Computed values

1. ScBaAs in P4/nmm, tetragonal: r²SCAN+rVV10 electrons per atom (filled shells, Ba 5p) 6.0, band centre from the Fermi level (filled shells, Ba 5p) -14.46 eV, electrons per atom (filled shells, Sc 3d) 2.0, band centre from the Fermi level (filled shells, Sc 3d) -1.79 eV, electrons per atom (filled shells, As 4s) 1.7, band centre from the Fermi level (filled shells, As 4s) -10.96 eV
2. Fr2Cu3SnF12 in R-3m: r²SCAN energy of formation -2.41 eV/atom
3. Rb3Hg2Br5Cl2 in I4/mmm: r²SCAN+rVV10 electron mass (in the ab plane) 0.26 m_e, electron mass (along c) 2.5 m_e
4. Hf3Re2Tl in P4/mmm: r²SCAN interband ε2 (3 eV) 26, interband ε2 (5 eV) 14
5. InZn₃Au₄Sr₂ in P4̄m2, tetragonal: r²SCAN mean Bader basin volume (Sr) 19.4 Å³, mean Bader basin volume (Au) 28.2 Å³, mean Bader basin volume (Zn) 16.1 Å³, mean Bader basin volume (In) 22.1 Å³
6. Al₂ZnMo in I4/mmm, tetragonal: r²SCAN mean Bader charge (Mo) -1.47 e, mean Bader charge (Zn) -0.35 e, mean Bader charge (Al) 0.91 e
7. Co₃AsO₈ in C2/m, monoclinic: r²SCAN+U bulk modulus 127 GPa
8. BaSr4Mg5 in P4/mmm: r²SCAN width of hyperbolic range 0.00 eV, mean interband ε2 from 800 to 2500 nm 20
9. ZrCu₂Te₂S in C2/m, monoclinic: HSE06 calculated band gap 0.80 eV
10. AgMg₂Sc₂ in I4/mmm, tetragonal: r²SCAN reflectance (450 nm) 41 %, reflectance (550 nm) 55 %, reflectance (633 nm) 62 %, reflectance (650 nm) 62 %
11. V₂ZnCuO₇ in C2, monoclinic: HSE06 sizes of the largest moments within atomic spheres (Cu) 0.76 μB
12. Nb₄Ti₂C₃P₃ in C2/c, monoclinic: r²SCAN electrons per atom (filled shells, Ti 3d) 2.9, band centre from the Fermi level (filled shells, Ti 3d) -3.09 eV, electrons per atom (filled shells, Nb 4d) 4.1, electrons per atom (filled shells, C 2p) 3.3, band centre from the Fermi level (filled shells, C 2p) -4.29 eV, electrons per atom (filled shells, P 3p) 3.7
13. AuPd₆As in C2/m, monoclinic: r²SCAN energy of formation -0.18 eV/atom
14. C18H21O6P in P1: r²SCAN+rVV10 elastic constant (C45) 0.6 GPa, elastic constant (C46) -1.5 GPa, elastic constant (C56) -0.4 GPa
15. CrCsP₂Se₇ in C2, monoclinic: r²SCAN+rVV10 energy above hull 0.0 meV/atom, cohesive energy 3.32 eV/atom, density 4.23 g/cm³
16. HfCu₂TeSe₂ in C2/m, monoclinic: r²SCAN mean Bader charge (Cu) 0.27 e, mean Bader charge (Hf) 1.90 e, mean Bader charge (Te) -0.68 e, mean Bader charge (Se) -0.88 e